At the DFT-r2SCAN level, Zn₂La (Imma) shows an interband imaginary permittivity ε″ at 3 eV of 7.4 and an interband imaginary permittivity ε″ at 5 eV of 7.1.
According to DFT-r2SCAN, Pt₂CaGe (Cmcm) has an interband imaginary permittivity ε″ at 0.5 eV of 28, an interband imaginary permittivity ε″ at 0.75 eV of 32, an interband imaginary permittivity ε″ at 1 eV of 26, an interband imaginary permittivity ε″ at 1.25 eV of 25, an interband imaginary permittivity ε″ at 1.5 eV of 23 and an interband imaginary permittivity ε″ at 2 eV of 16.
At the r²SCAN+rVV10 level, In₂Cs₃I₇ (I4/mmm) shows an interband imaginary permittivity ε″ at 0.5 eV of 6.2, an interband imaginary permittivity ε″ at 0.75 eV of 0.22, an interband imaginary permittivity ε″ at 1 eV of 0.00, an interband imaginary permittivity ε″ at 1.25 eV of 0.00, an interband imaginary permittivity ε″ at 1.5 eV of 0.00 and an interband imaginary permittivity ε″ at 2 eV of 0.20.
According to DFT-r2SCAN, Hf₈Si (I4/mmm) has an interband imaginary permittivity ε″ at 0.5 eV of 114, an interband imaginary permittivity ε″ at 0.75 eV of 82, an interband imaginary permittivity ε″ at 1 eV of 55, an interband imaginary permittivity ε″ at 1.25 eV of 38, an interband imaginary permittivity ε″ at 1.5 eV of 26 and an interband imaginary permittivity ε″ at 2 eV of 18.
At the DFT-r2SCAN level, Y2NiCu3 (Pmm2) shows an interband imaginary permittivity ε″ at 0.5 eV of 68, an interband imaginary permittivity ε″ at 0.75 eV of 58, an interband imaginary permittivity ε″ at 1 eV of 42, an interband imaginary permittivity ε″ at 1.25 eV of 26, an interband imaginary permittivity ε″ at 1.5 eV of 19 and an interband imaginary permittivity ε″ at 2 eV of 13.
At the DFT-r2SCAN level, Ga₆Sc (P4/nbm) shows an interband imaginary permittivity ε″ at 0.5 eV of 53, an interband imaginary permittivity ε″ at 0.75 eV of 40, an interband imaginary permittivity ε″ at 1 eV of 47, an interband imaginary permittivity ε″ at 1.25 eV of 55, an interband imaginary permittivity ε″ at 1.5 eV of 49 and an interband imaginary permittivity ε″ at 2 eV of 37.
According to DFT-r2SCAN, Rh₂Zr₆N (C2/m) has an interband imaginary permittivity ε″ at 0.5 eV of 68, an interband imaginary permittivity ε″ at 0.75 eV of 51, an interband imaginary permittivity ε″ at 1 eV of 41, an interband imaginary permittivity ε″ at 1.25 eV of 31, an interband imaginary permittivity ε″ at 1.5 eV of 28 and an interband imaginary permittivity ε″ at 2 eV of 22.
At the DFT-r2SCAN level, Y₆GeP₂S₃ (C2/m) shows an interband imaginary permittivity ε″ at 3 eV of 6.3 and an interband imaginary permittivity ε″ at 5 eV of 6.9.
At the DFT-r2SCAN level, Mg3Ag4 (R-3) shows an interband imaginary permittivity ε″ at 3 eV of 4.2 and an interband imaginary permittivity ε″ at 5 eV of 2.7.
According to DFT-r2SCAN, AgEuP (P6₃/mmc) has an interband imaginary permittivity ε″ at 0.5 eV of 15, an interband imaginary permittivity ε″ at 0.75 eV of 12, an interband imaginary permittivity ε″ at 1 eV of 6.7, an interband imaginary permittivity ε″ at 1.25 eV of 4.0, an interband imaginary permittivity ε″ at 1.5 eV of 3.2 and an interband imaginary permittivity ε″ at 2 eV of 4.6.
According to DFT-r2SCAN, ZnRu₄Ti₃ (P4/mmm) has an interband imaginary permittivity ε″ at 3 eV of 29 and an interband imaginary permittivity ε″ at 5 eV of 12.
At the r²SCAN+rVV10 level, YLa₂As₃ (I4/mmm) shows an interband imaginary permittivity ε″ at 3 eV of 9.1 and an interband imaginary permittivity ε″ at 5 eV of 8.2.
According to DFT-r2SCAN, Fe₅V₃ (Im-3m) has an interband imaginary permittivity ε″ at 0.5 eV of 38, an interband imaginary permittivity ε″ at 0.75 eV of 39, an interband imaginary permittivity ε″ at 1 eV of 33, an interband imaginary permittivity ε″ at 1.25 eV of 42, an interband imaginary permittivity ε″ at 1.5 eV of 32 and an interband imaginary permittivity ε″ at 2 eV of 20.
At the DFT-r2SCAN level, Au₂YLaSi₂ (P-3m1) shows an interband imaginary permittivity ε″ at 0.5 eV of 37, an interband imaginary permittivity ε″ at 0.75 eV of 28, an interband imaginary permittivity ε″ at 1 eV of 26, an interband imaginary permittivity ε″ at 1.25 eV of 29, an interband imaginary permittivity ε″ at 1.5 eV of 24 and an interband imaginary permittivity ε″ at 2 eV of 14.
According to DFT-r2SCAN, LaMg9Ga3 (C2/m) has an interband imaginary permittivity ε″ at 3 eV of 9.7 and an interband imaginary permittivity ε″ at 5 eV of 2.6.
According to DFT-r2SCAN, Y₆PN₂S₂ (C2/m) has an interband imaginary permittivity ε″ at 3 eV of 5.4 and an interband imaginary permittivity ε″ at 5 eV of 6.1.
At the DFT-r2SCAN level, Ga₃AuBa₂Ge₄ (P-4m2) shows an interband imaginary permittivity ε″ at 3 eV of 17 and an interband imaginary permittivity ε″ at 5 eV of 6.9.
According to r²SCAN+rVV10, Al₃Te₄ (R-3m) has an interband imaginary permittivity ε″ at 0.5 eV of 0.00, an interband imaginary permittivity ε″ at 0.75 eV of 0.15, an interband imaginary permittivity ε″ at 1 eV of 18, an interband imaginary permittivity ε″ at 1.25 eV of 9.6, an interband imaginary permittivity ε″ at 1.5 eV of 3.6 and an interband imaginary permittivity ε″ at 2 eV of 3.6.
According to DFT-r2SCAN, Ir₅Ni (Cmmm) has an interband imaginary permittivity ε″ at 3 eV of 18 and an interband imaginary permittivity ε″ at 5 eV of 6.5.
At the r²SCAN+rVV10 level, AgTeSe₃ (C2/m) shows an interband imaginary permittivity ε″ at 3 eV of 22 and an interband imaginary permittivity ε″ at 5 eV of 3.9.
At the DFT-r2SCAN level, ZnRhTb (Pnma) shows an interband imaginary permittivity ε″ at 0.5 eV of 71, an interband imaginary permittivity ε″ at 0.75 eV of 42, an interband imaginary permittivity ε″ at 1 eV of 35, an interband imaginary permittivity ε″ at 1.25 eV of 28, an interband imaginary permittivity ε″ at 1.5 eV of 24 and an interband imaginary permittivity ε″ at 2 eV of 22.
At the DFT-r2SCAN level, Ir₇Ni₂La₃ (R-3m) shows an interband imaginary permittivity ε″ at 0.5 eV of 67, an interband imaginary permittivity ε″ at 0.75 eV of 58, an interband imaginary permittivity ε″ at 1 eV of 60, an interband imaginary permittivity ε″ at 1.25 eV of 53, an interband imaginary permittivity ε″ at 1.5 eV of 46 and an interband imaginary permittivity ε″ at 2 eV of 31.
According to DFT-r2SCAN, AgSmAs₂ (Pnma) has an interband imaginary permittivity ε″ at 3 eV of 14 and an interband imaginary permittivity ε″ at 5 eV of 9.0.
According to DFT-r2SCAN, anyuiite (Pb₂Au) has an interband imaginary permittivity ε″ at 3 eV of 15 and an interband imaginary permittivity ε″ at 5 eV of 4.7.
At the DFT-r2SCAN level, Hf3Rh5 (Pbam) shows an interband imaginary permittivity ε″ at 3 eV of 18 and an interband imaginary permittivity ε″ at 5 eV of 15.
At the DFT-r2SCAN level, Zr3Ir2PtAl3 (P-62m) shows an interband imaginary permittivity ε″ at 0.5 eV of 50, an interband imaginary permittivity ε″ at 0.75 eV of 25, an interband imaginary permittivity ε″ at 1 eV of 19, an interband imaginary permittivity ε″ at 1.25 eV of 23, an interband imaginary permittivity ε″ at 1.5 eV of 26 and an interband imaginary permittivity ε″ at 2 eV of 29.
According to DFT-r2SCAN, delta′-NbN (P63/mmc) has an interband imaginary permittivity ε″ at 0.5 eV of 3.4, an interband imaginary permittivity ε″ at 0.75 eV of 4.7, an interband imaginary permittivity ε″ at 1 eV of 5.8, an interband imaginary permittivity ε″ at 1.25 eV of 8.4, an interband imaginary permittivity ε″ at 1.5 eV of 12 and an interband imaginary permittivity ε″ at 2 eV of 15.
According to DFT-r2SCAN, Zn₉Cu₄Sr (I4/mcm) has an interband imaginary permittivity ε″ at 0.5 eV of 152, an interband imaginary permittivity ε″ at 0.75 eV of 87, an interband imaginary permittivity ε″ at 1 eV of 42, an interband imaginary permittivity ε″ at 1.25 eV of 25, an interband imaginary permittivity ε″ at 1.5 eV of 20 and an interband imaginary permittivity ε″ at 2 eV of 16.
At the DFT-r2SCAN level, PtIrMo₂ (Pmm2) shows an interband imaginary permittivity ε″ at 0.5 eV of 47, an interband imaginary permittivity ε″ at 0.75 eV of 48, an interband imaginary permittivity ε″ at 1 eV of 39, an interband imaginary permittivity ε″ at 1.25 eV of 33, an interband imaginary permittivity ε″ at 1.5 eV of 30 and an interband imaginary permittivity ε″ at 2 eV of 30.
According to DFT-r2SCAN, Sr2Pd2Pb (C2/c) has an interband imaginary permittivity ε″ at 3 eV of 7.2 and an interband imaginary permittivity ε″ at 5 eV of 4.5.
At the r²SCAN+rVV10 level, Pd₃Ta₄Te₁₆ (C2/m) shows an interband imaginary permittivity ε″ at 3 eV of 12 and an interband imaginary permittivity ε″ at 5 eV of 8.9.
According to DFT-r2SCAN, PbAgCs₂F₆ (Fm-3m) has an interband imaginary permittivity ε″ at 0.5 eV of 0.02, an interband imaginary permittivity ε″ at 0.75 eV of 1.7, an interband imaginary permittivity ε″ at 1 eV of 9.0, an interband imaginary permittivity ε″ at 1.25 eV of 4.5, an interband imaginary permittivity ε″ at 1.5 eV of 0.02 and an interband imaginary permittivity ε″ at 2 eV of 0.07.